Calculated properties

## NbInO2 (R-3m), on the lattice of VInO2
DFT-PBEsol results
D(E) averaged from about 0.2 eV below to about 0.2 eV above E$_{F}$: 0.449 states/eV per atom
Fermi-surface average of v$_{F}$: 4.091 10⁵ m/s

## MgZr (P-3m1)
LAK results
D(E) averaged from about 0.2 eV below to about 0.2 eV above E$_{F}$: 0.597 states/eV per atom

## BiCs$_{2}$F$_{5}$O (I4mm)
DFT-HSE06 results
average volume per atom: 24 Å3/atom

## Bi$_{2}$MgO$_{6}$ (C2/m)
DFT (LDA) results
enthalpy of formation: -1.1 eV atom⁻¹